{"compound": "Σ39 (752)[-111] symmetric tilt grain boundary in CsCl-type IrAl", "method": "r2SCAN + Landauer transport", "remark": "this method missed its lab check on pure metals' clean boundaries; may not be converged", "RA product [fΩ m²]": 9.54, "average reflection probability R [%]": 74.8, "G/A (Landauer) [×10¹⁵ S/m²]": 0.07839}
{"compound": "the hcp Ru(0001) / MnP-type PdSi(010) junction", "system": "listed from the bottom up, matched at 16:3 surface cells, strained by up to 1.6%, each crystal's close-packed rows turned from the last one's by 9°", "method": "r2SCAN + Landauer transport", "remark": "this method missed its lab check on sharp joins of pure metals; an idealized interface; may not be converged; a lower structure may exist", "RA product [fΩ m²]": 1.85, "mean electron reflection probability for incidence from the lower Ru [%]": 81.1, "R̄ for electrons incident from the upper PdSi [%]": 35.6, "G/A (Landauer) [×10¹⁵ S/m²]": 0.3157}
{"compound": "the a fault with a vector of about [0.56 -0.63 0.5], which began as the Al-rich antiphase boundary on (2 1 0) with displacement vector 1/2[1 -1 1] in CsCl-type NiAl", "method": "PBEsol + Landauer transport", "remark": "the same calculation in r2SCAN missed its lab check on pure metals' clean boundaries; it slid to another displacement vector as it relaxed", "RA product [fΩ m²]": 0.205, "average reflection probability R [%]": 17.3, "G/A (Landauer) [×10¹⁵ S/m²]": 0.8443}
{"compound": "the fcc Cu(111) / 2 atomic planes of hcp Ru(0001) / fcc Cu(111) junction", "system": "listed from the bottom up, matched at 13:12:13 surface cells, strained by up to 1.8%, each crystal's close-packed rows turned from the last one's by 16° then 16°, the two leads aligned", "method": "r2SCAN + Landauer transport", "remark": "this method missed its lab check on sharp joins of pure metals; an idealized interface", "RA product [fΩ m²]": 0.474, "average reflection probability R [%]": 34.5, "G/A (Landauer) [×10¹⁵ S/m²]": 0.7282}
{"compound": "hcp Ru(0001) / 7.3 F atoms per nm² / CsCl-type NiAl(110) junction", "system": "bottom layer first, 13 lower to 7 upper surface cells, strain at most 1.1%, close-packed rows parallel", "method": "r2SCAN + Landauer transport", "remark": "this method missed its lab check on sharp joins of pure metals; an idealized interface; a lower structure may exist", "RA product [fΩ m²]": 2.01, "mean electron reflection probability for incidence from the lower Ru [%]": 78.8, "R̄ for electrons incident from the upper NiAl [%]": 65.2, "G/A (Landauer) [×10¹⁵ S/m²]": 0.3581}
{"compound": "Co substituting for Si at the asymmetric 61.9° grain boundary (1 -5 5)/(-7 -1 1) (Σ17) in fluorite CoSi2", "system": "lowest arrangement found, 3.96 antisite atoms per nm²", "method": "LAK + Landauer transport", "remark": "the same calculation in r2SCAN missed its lab check on pure metals' clean boundaries; may depend on the cell's size; without spin, though a magnetic state lies lower; may not be converged", "RA product [fΩ m²]": 3.54, "mean electron reflection probability for incidence from the (1 -5 5) grain [%]": 73.9, "mean electron reflection probability for incidence from the (-7 -1 1) grain [%]": 73.5, "G/A (Landauer) [×10¹⁵ S/m²]": 0.2080}
{"compound": "the (21-32) twin boundary in WC-type TaN", "method": "PBEsol + Landauer transport", "remark": "the same calculation in r2SCAN missed its lab check on pure metals' clean boundaries; sensitive to the cell, as the crystal has few channels", "RA product [fΩ m²]": 69.2, "average reflection probability R [%]": 74.4, "G/A (Landauer) [×10¹⁵ S/m²]": 0.01075}
{"compound": "Al-terminated θ-CuAl2(110) / one sheet of h-BN / Al-terminated θ-CuAl2(110) junction", "system": "stacking order bottom→top, 1:4:1 surface-cell matching, strains up to 2.2%, each layer's close-packed direction rotated by 28°, then 28°, relative to the one beneath, sheet aligned by its zigzag rows", "method": "PBEsol + Landauer transport", "remark": "the same calculation in r2SCAN missed its lab check on sharp joins of pure metals; an idealized interface; may not be converged", "RA product [fΩ m²]": 32.0, "average reflection probability R [%]": 96.8, "G/A (Landauer) [×10¹⁵ S/m²]": 0.03021}